DFT results

## Yb3Pd2Ga9 (Immm), (011) surface, ending in half a plane of Ga over Ga and Pd
r2SCAN meta-GGA results
mean in-plane tensile surface stress: 0.6 N/m

## Ni(O<sub>2</sub>)<sub>2</sub>F<sub>2</sub>(010) surface (Pca2<sub>1</sub>), outermost layer half a layer of O, subsurface O, F, Ni, O, OF, OF, O, Ni, F, O, 2 O and O
r2SCAN+rVV10 results
mean in-plane tensile surface stress: 0.1 N/m